Formula, Space group, Method, Atomic volume [Å3/atom]
In2GaAlN4, "Amm2, No. 38", DFT-r2SCAN, 13.1